| compound | symmetry | case | theory | specific surface energy [J/m²] |
|---|---|---|---|---|
| FeCu2S3 | Cc, no. 9 | (001) surface plane | r2SCAN | 0.57 |